First-principles data

formula & case & theory & remark & segregation energy from a substitutional site in bulk NiSi (negative if bound) [eV] \\
\hline
Co substituting for Ni at the (011) twin boundary in MnP-type NiSi & substituting for Ni 3.1 Å from the boundary plane, one solute atom per 0.66 nm² & r2SCAN & not checked against measurements & 0.00 \\